Zr$_2$SnSe$_3$Te$_3$ (P3m1, no. 156) by LDA → ΔH$_f$ -0.85 eV/atom
YSc$_4$AlN$_6$ (yttrium scandium aluminum nitride) (P$\bar{3}$m1, no. 164) by r²SCAN → volumetric mass density 4.591 g cm⁻³, mean NN distance 2.238 Å, cell length a 3.190 Å, c-axis lattice parameter 15.59 Å, mean distance between the aluminum site and the 6 closest atoms 2.155 Å
Ba$_2$CdH$_6$ (barium cadmium hydride) (P$\bar{3}$m1, no. 164) by r²SCAN → harmonic mean of the directional hole effective masses 0.620 m₀
AgCu$_2$SiS$_4$ (I$\bar{4}$2m, no. 121) by r²SCAN → volumetric mass density 4.345 g cm⁻³, mean NN distance 2.225 Å, cell length a 5.473 Å, c-axis lattice parameter 9.985 Å, mean distance between the silver site and the 4 closest atoms 2.515 Å
Pb$_2$HgZnS$_4$ (lead mercury zinc sulfide) (P3m1, no. 156) by r²SCAN → min. optical phonon freq. at Γ (imag. as negative) -25.80 1/cm
La$_2$CoNiO$_6$ (lanthanum cobalt nickel oxide) (R$\bar{3}$, no. 148) by optB88-vdW → average DOS within approximately ±0.4 eV of the Fermi level 0.550 states/eV per atom, spin polarisation in the vicinity of the Fermi level -36.81 %, largest local magnetic moment (spin contribution) 0.970 μB
PtPd$_2$ intermetallic (Cmcm, no. 63), -1.5% [001] uniaxial strain by r²SCAN → longest Pt–neighbour distance in the first coordination sphere 2.824 Å, mean strain normal to the load axis 0.691 %
YGaAs$_2$ (yttrium gallium arsenide) (P$\bar{4}$m2, no. 115) by AM05 (remark: doubtful: the cell is unstable against strain in DFT) → elastic stiffness coefficient c$_{11}$ 81.28 GPa, elastic stiffness coefficient c$_{12}$ 26.38 GPa, elastic stiffness coefficient c$_{13}$ 45.71 GPa, elastic stiffness coefficient c$_{33}$ 94.57 GPa, elastic stiffness coefficient c$_{44}$ -12.99 GPa